First-principles data

When Rh₂Sn [P6₃/mmc] is calculated with DFT (r2SCAN), the calculated band gap is 0.00 eV. We ran r2SCAN+rVV10 on CsInCl₃ [R3̄] and found that its crystallographic density Dx is 3.64 g/cm³, its decomposition energy (negative if stable) is 29 meV per atom and its cohesive energy is 3.26 eV per atom. We ran hybrid DFT (HSE06) on chalcopyrite lithium indium telluride and found that its calculated direct band gap is 2.28 eV, its crystallographic density Dx is 4.67 g/cm³ and its decomposition energy (negative if stable) is -62 meV per atom. In the lab, it shows a band gap of 1.5 eV (tetragonal, direct) and a density of 4.87 g/cm³ (tetragonal). We ran r2SCAN+rVV10 on TlSbSe₂ [P1̄] and found that its modulus of rigidity (G) is 11 GPa and its elastic modulus (E) is 29 GPa.